First-principles data

According to DFT (PBEsol), Ba3In2O5Se (P4/mmm, #123) has an elastic stiffness constant C13 of 47.63 GPa, an elastic stiffness constant C33 of 87.54 GPa, an elastic stiffness constant C44 of 28.64 GPa, a polycrystalline Poisson's ratio ν (Hill average) of 0.307, a longitudinal wave speed cL in a polycrystal of 4.399 km/s and an isotropic aggregate VS of 2.323 km/s.

According to DFT (PBEsol), BaZn2Ni (R-3m, #166) has an elastic stiffness constant C13 of 23.30 GPa, an elastic stiffness constant C33 of 87.15 GPa, an elastic stiffness constant C44 of 8.14 GPa, a free-carrier plasma energy averaged over all directions of 4.620 eV, an ab-plane unscreened plasma frequency of 5.305 eV and a free-carrier plasma energy in the c direction of 2.784 eV.

At the DFT (PBEsol) level, ordered BaGe0.5Si0.5N2 (I-4, #82) shows an elastic stiffness constant C13 of 99.47 GPa, an elastic stiffness constant C33 of 129.9 GPa, an elastic stiffness constant C44 of 60.83 GPa, a polycrystalline Poisson's ratio ν (Hill average) of 0.322, a longitudinal wave speed cL in a polycrystal of 5.645 km/s and an isotropic aggregate VS of 2.895 km/s.

At the DFT (PBEsol) level, ordered Mg0.6Zn0.4O (R-3m, #166) shows an elastic stiffness constant C13 of 93.04 GPa, an elastic stiffness constant C33 of 325.1 GPa, an elastic stiffness constant C44 of 76.67 GPa, a polycrystalline Poisson's ratio ν (Hill average) of 0.271, a longitudinal wave speed cL in a polycrystal of 7.697 km/s and an isotropic aggregate VS of 4.316 km/s.

According to DFT (PBEsol), WRh (P4/mmm) has an elastic stiffness constant C13 of 214.4 GPa, an elastic stiffness constant C33 of 541.0 GPa, an elastic stiffness constant C44 of 209.2 GPa, a polycrystalline Poisson's ratio ν (Hill average) of 0.276, a longitudinal wave speed cL in a polycrystal of 5.786 km/s and an isotropic aggregate VS of 3.217 km/s.

At the DFT (PBEsol) level, Sr2MgS3 (P-3m1, #164) shows an elastic stiffness constant C13 of 39.41 GPa, an elastic stiffness constant C33 of 103.4 GPa, an elastic stiffness constant C44 of 41.56 GPa, a polycrystalline Poisson's ratio ν (Hill average) of 0.262, a longitudinal wave speed cL in a polycrystal of 5.451 km/s and an isotropic aggregate VS of 3.095 km/s.

According to DFT (PBEsol), PdAu2Zn (P4mm, #99) has an elastic stiffness constant C13 of 159.1 GPa, an elastic stiffness constant C33 of 177.6 GPa, an elastic stiffness constant C44 of 57.21 GPa, a free-carrier plasma energy averaged over all directions of 7.118 eV, an ab-plane unscreened plasma frequency of 6.698 eV and a free-carrier plasma energy in the c direction of 7.891 eV.

According to DFT (PBEsol), ordered Cs0.5K0.5Br0.5I0.5 (R3m, #160) has an elastic stiffness constant C13 of 10.03 GPa, an elastic stiffness constant C33 of 17.53 GPa, an elastic stiffness constant C44 of 9.73 GPa, a polycrystalline Poisson's ratio ν (Hill average) of 0.293, a longitudinal wave speed cL in a polycrystal of 2.372 km/s and an isotropic aggregate VS of 1.283 km/s.

At the DFT (PBEsol) level, La2YSn (P4/mmm, #123) shows an elastic stiffness constant C13 of 39.38 GPa, an elastic stiffness constant C33 of 87.30 GPa, an elastic stiffness constant C44 of 43.44 GPa, a free-carrier plasma energy averaged over all directions of 3.686 eV, an ab-plane unscreened plasma frequency of 3.680 eV and a free-carrier plasma energy in the c direction of 3.699 eV.

At the DFT (PBEsol) level, CaAg2S2 (P-3m1, #164) shows an elastic stiffness constant C13 of 49.34 GPa, an elastic stiffness constant C33 of 103.8 GPa, an elastic stiffness constant C44 of 32.83 GPa, a polycrystalline Poisson's ratio ν (Hill average) of 0.313, a longitudinal wave speed cL in a polycrystal of 4.552 km/s and an isotropic aggregate VS of 2.375 km/s.

At the DFT (PBEsol) level, Ni4Ag (R-3m, #166) shows an elastic stiffness constant C13 of 114.6 GPa, an elastic stiffness constant C33 of 329.9 GPa, an elastic stiffness constant C44 of 62.27 GPa, a largest single-site spin moment (m_max) of 0.685 μB, a polycrystalline Poisson's ratio ν (Hill average) of 0.325 and a longitudinal wave speed cL in a polycrystal of 5.528 km/s.

At the DFT (PBEsol) level, Y2SiS (R-3m, #166) shows an elastic stiffness constant C13 of 58.47 GPa, an elastic stiffness constant C33 of 132.4 GPa, an elastic stiffness constant C44 of 72.57 GPa, a polycrystalline Poisson's ratio ν (Hill average) of 0.278, a longitudinal wave speed cL in a polycrystal of 5.512 km/s and an isotropic aggregate VS of 3.058 km/s.

According to DFT (PBEsol), InGaAlN3 (P63mc, #186) has an elastic stiffness constant C13 of 95.58 GPa, an elastic stiffness constant C33 of 344.5 GPa, an elastic stiffness constant C44 of 67.93 GPa, a polycrystalline Poisson's ratio ν (Hill average) of 0.288, a Vickers hardness HV from an empirical formula of 12.55 GPa and a longitudinal wave speed cL in a polycrystal of 7.020 km/s.

According to DFT (r2SCAN), Hf2O (P-3m1, #164) has an elastic stiffness constant C13 of 123.5 GPa, an elastic stiffness constant C33 of 326.1 GPa, an elastic stiffness constant C44 of 124.4 GPa, a polycrystalline Poisson's ratio ν (Hill average) of 0.252, a longitudinal wave speed cL in a polycrystal of 5.037 km/s and an isotropic aggregate VS of 2.901 km/s.

At the DFT (PBEsol) level, Ni2WCu (P4/mmm, #123) shows an elastic stiffness constant C13 of 195.9 GPa, an elastic stiffness constant C33 of 252.2 GPa, an elastic stiffness constant C44 of 150.8 GPa, a polycrystalline Poisson's ratio ν (Hill average) of 0.319, a longitudinal wave speed cL in a polycrystal of 5.288 km/s and an isotropic aggregate VS of 2.728 km/s.

According to rVV10, Ca3Sb2S4Te2 (R-3m, #166) has an elastic stiffness constant C13 of 25.70 GPa, an elastic stiffness constant C33 of 57.05 GPa, an elastic stiffness constant C44 of 23.12 GPa and a polycrystalline Poisson's ratio ν (Hill average) of 0.253.

According to DFT (PBEsol), In6AlP7 (R3m) has an elastic stiffness constant C13 of 39.37 GPa, an elastic stiffness constant C33 of 130.3 GPa, an elastic stiffness constant C44 of 29.49 GPa, a polycrystalline Poisson's ratio ν (Hill average) of 0.291, a Vickers hardness HV from an empirical formula of 5.082 GPa and a longitudinal wave speed cL in a polycrystal of 5.042 km/s.

According to hybrid DFT (HSE06), WMoGa (I4mm, #107) has an elastic stiffness constant C13 of 161.0 GPa, an elastic stiffness constant C33 of 326.1 GPa, an elastic stiffness constant C44 of 95.05 GPa, a polycrystalline Poisson's ratio ν (Hill average) of 0.303, a longitudinal wave speed cL in a polycrystal of 5.363 km/s and an isotropic aggregate VS of 2.849 km/s.

According to hybrid DFT (HSE06), MgLaGe2 (P4/mmm) has an elastic stiffness constant C13 of 41.96 GPa, an elastic stiffness constant C33 of 132.8 GPa, an elastic stiffness constant C44 of 39.75 GPa, a polycrystalline Poisson's ratio ν (Hill average) of 0.251, a longitudinal wave speed cL in a polycrystal of 4.490 km/s and an isotropic aggregate VS of 2.588 km/s.

At the DFT (r2SCAN) level, BeCdGe2As4 (I-4, #82) shows an elastic stiffness constant C13 of 49.52 GPa, an elastic stiffness constant C33 of 108.9 GPa, an elastic stiffness constant C44 of 53.13 GPa, a polycrystalline Poisson's ratio ν (Hill average) of 0.248, a longitudinal wave speed cL in a polycrystal of 4.876 km/s and an isotropic aggregate VS of 2.823 km/s.

According to hybrid DFT (HSE06), Ba2SrZn (P4mm, #99) has an elastic stiffness constant C13 of 6.93 GPa, an elastic stiffness constant C33 of 22.33 GPa, an elastic stiffness constant C44 of 7.41 GPa, a polycrystalline Poisson's ratio ν (Hill average) of 0.223, a longitudinal wave speed cL in a polycrystal of 2.592 km/s and an isotropic aggregate VS of 1.547 km/s.

At the HISS level, LiYSTe (P3m1) shows an elastic stiffness constant C13 of 24.21 GPa, an elastic stiffness constant C33 of 60.06 GPa, an elastic stiffness constant C44 of 10.99 GPa, a polycrystalline Poisson's ratio ν (Hill average) of 0.308, a longitudinal wave speed cL in a polycrystal of 4.106 km/s and an isotropic aggregate VS of 2.165 km/s.

At the DFT (PBEsol) level, CaGaInS4 (P4/nbm) shows an elastic stiffness constant C13 of 17.46 GPa, an elastic stiffness constant C33 of 130.5 GPa, an elastic stiffness constant C44 of 16.13 GPa, a polycrystalline Poisson's ratio ν (Hill average) of 0.283, a longitudinal wave speed cL in a polycrystal of 4.264 km/s and an isotropic aggregate VS of 2.347 km/s.

At the DFT (PBEsol) level, ScZrP2 (R-3m, #166) shows an elastic stiffness constant C13 of 90.08 GPa, an elastic stiffness constant C33 of 190.9 GPa, an elastic stiffness constant C44 of 104.5 GPa, a polycrystalline Poisson's ratio ν (Hill average) of 0.245, a longitudinal wave speed cL in a polycrystal of 7.029 km/s and an isotropic aggregate VS of 4.085 km/s.

According to rVV10, RaGa2Br6 (R3, #146) has an elastic stiffness constant C13 of 7.06 GPa, an elastic stiffness constant C33 of 20.89 GPa, an elastic stiffness constant C44 of 5.17 GPa and a polycrystalline Poisson's ratio ν (Hill average) of 0.368.

According to hybrid DFT (HSE06), ordered Ga0.5Al0.5P0.75Sb0.25 (P3m1, #156) has an elastic stiffness constant C13 of 35.49 GPa, an elastic stiffness constant C33 of 169.0 GPa, an elastic stiffness constant C44 of 37.07 GPa, a polycrystalline Poisson's ratio ν (Hill average) of 0.252, a Vickers hardness HV from an empirical formula of 6.975 GPa and a longitudinal wave speed cL in a polycrystal of 6.075 km/s.

At the BEEF-vdW level, NaInTe2 (P-3m1) shows an elastic stiffness constant C13 of 14.73 GPa, an elastic stiffness constant C33 of 44.45 GPa, an elastic stiffness constant C44 of 10.05 GPa, a polycrystalline Poisson's ratio ν (Hill average) of 0.314, a longitudinal wave speed cL in a polycrystal of 2.933 km/s and an isotropic aggregate VS of 1.529 km/s.

At the DFT (PBEsol) level, CaFeRuGe2 (I-4m2, #119) shows an elastic stiffness constant C13 of 88.34 GPa, an elastic stiffness constant C33 of 155.4 GPa, an elastic stiffness constant C44 of 57.17 GPa, a largest single-site spin moment (m_max) of 1.817 μB, a polycrystalline Poisson's ratio ν (Hill average) of 0.307 and a longitudinal wave speed cL in a polycrystal of 5.138 km/s.

At the hybrid DFT (HSE06) level, MgHgTe2 (I-42d) shows an elastic stiffness constant C13 of 32.88 GPa, an elastic stiffness constant C33 of 51.13 GPa, an elastic stiffness constant C44 of 20.02 GPa, a polycrystalline Poisson's ratio ν (Hill average) of 0.335, a longitudinal wave speed cL in a polycrystal of 3.159 km/s and an isotropic aggregate VS of 1.573 km/s.

According to optB88-vdW, SrCa2As2 (P-3m1, #164) has an elastic stiffness constant C13 of 27.12 GPa, an elastic stiffness constant C33 of 48.09 GPa, an elastic stiffness constant C44 of 31.91 GPa, a polycrystalline Poisson's ratio ν (Hill average) of 0.261, a longitudinal wave speed cL in a polycrystal of 4.470 km/s and an isotropic aggregate VS of 2.543 km/s.

At the DFT (r2SCAN) level, BiGaF6 (R-3, #148) shows an elastic stiffness constant C13 of 19.26 GPa, an elastic stiffness constant C33 of 65.35 GPa, an elastic stiffness constant C44 of 39.22 GPa, a polycrystalline Poisson's ratio ν (Hill average) of 0.118, a longitudinal wave speed cL in a polycrystal of 2.914 km/s and an isotropic aggregate VS of 1.918 km/s.

At the WC level, Cu3Ag (P-6m2) shows an elastic stiffness constant C13 of 89.24 GPa, an elastic stiffness constant C33 of 248.5 GPa, an elastic stiffness constant C44 of 36.86 GPa, a polycrystalline Poisson's ratio ν (Hill average) of 0.360, a longitudinal wave speed cL in a polycrystal of 4.644 km/s and an isotropic aggregate VS of 2.170 km/s.